{"compound": "single Ga interstitial in H-free a-SiOC containing 9% C", "system": "mean of per-cell minimum-energy sites", "method": "DD-PBE0 on r2SCAN geometries", "remark": "not checked against measurements; the glass is a bond-switching model; charge or spin leaves the guest in some cells", "charge-state transition level (+3/+2) referenced to the VBM [eV]": 1.64, "charge-state transition level (+2/+1) referenced to the VBM [eV]": 1.97}
{"compound": "two-atom system of uncharged Ar and As in free space", "system": "pair energy minus the sum of the isolated-atom energies, lowest state found", "method": "scalar-relativistic MP2", "remark": "not checked against measurements", "potential energy of interaction with the atoms 2.6 Å apart [eV]": 0.791, "potential energy of interaction with the atoms 2.8 Å apart [eV]": 0.413, "potential energy of interaction with the atoms 3 Å apart [eV]": 0.205, "potential energy of interaction with the atoms 3.25 Å apart [eV]": 0.073, "potential energy of interaction with the atoms 3.5 Å apart [eV]": 0.017}
{"compound": "Zn at the Cu/TaN coincidence phase boundary, (111) plane of Cu against the N-terminated (0001) plane of WC-type TaN", "system": "solute coverage 1 atom per 0.66 nm², 4:3 coincidence cell, 30° rotation, TaN strained -0.6% and -0.6%", "method": "r2SCAN", "remark": "not checked against measurements; an idealized interface, with no sites tried inside the TaN; the fracture surfaces are metastable", "surface segregation energy E_seg^surf relative to substitution in bulk Cu, solute on the Cu fracture surface (negative if bound) [eV]": -0.25}
{"compound": "bare Mo(110) surface", "system": "reaction MoO2Cl2 → MoO2Cl* + Cl* at a full inhibitor layer of ethanethiol (bound by EtSH → C2H5S* + ½ H2; 5.9 per nm²), 1.54 nm² of surface per supercell", "method": "optB88-vdW//r2SCAN+rVV10", "remark": "not checked against measurements", "E(adsorbed products) − E(separated reactants) [eV]": -1.98}
{"compound": "amorphous InGaZnO4 of low density (5.24 g/cm³)", "system": "In atom (bonded to 4 O; to 5 O without the defect; 2.45 Å from the defect) at an O vacancy (charge 0; the missing O was bonded to 2 In and 1 Ga; nearest metals In at 2.4 Å, In at 2.5 Å, Ga at 3.1 Å, Ga at 3.4 Å and In at 3.5 Å)", "method": "r2SCAN", "remark": "not checked against measurements; a learned potential made the glass; with the core hole its sign may differ", "In 1s binding energy shift without final-state effects, relative to the In average in the defect-free film [eV]": 0.58, "In 1s BE shift (initial state only, same atom, defective minus pristine) [eV]": 0.68}
{"compound": "electron-impact ion-pair formation from gas-phase WSCl4 giving WCl4⁺ and S⁻", "method": "PBE0-D3(BJ)//ωB97X-D3(BJ)", "remark": "not checked against measurements", "thermochemical threshold Eth(0 K) [eV]": 10.02}
{"compound": "a shorted capacitor of tetragonal (P4mm) PbZr0.5Ti0.5O3 (001) between SrO-ended SrMoO3(001) electrodes", "system": "17 cation planes thick, ending in (Zr,Ti)O2, ordered alloy, cubic perovskite SrMoO3 strained to fit the film, abrupt single-domain model, planes counted from the interface that the polarization points away from", "method": "r2SCAN+rVV10", "remark": "not checked against measurements", "DOS at the Fermi level in cation layer 1 [per eV per cation]": 0.0069, "DOS at the Fermi level in cation layer 2 [per eV per cation]": 0.00039, "DOS at the Fermi level in cation layer 3 [per eV per cation]": 8.5e-05, "DOS at the Fermi level in cation layer 4 [per eV per cation]": 1.3e-05, "DOS at the Fermi level in cation layer 5 [per eV per cation]": 2.4e-06, "DOS at the Fermi level in cation layer 6 [per eV per cation]": 7.7e-07}
{"compound": "Al(NMe2)3 adsorbed on amorphous HfO2 with 6.7 OH per nm²", "system": "coverage 0.84 per nm², reacted: AlC6H19N3 (with H from the surface, on Hf and O)", "method": "ωB97M-V//r2SCAN+rVV10", "remark": "not checked against measurements; one small patch, and a learned potential made the glass; counts from the monomer, though the vapour can be largely dimers; other products may be lower", "ΔE_ads, reactive, from the gas phase (exothermic < 0) [eV]": -2.92}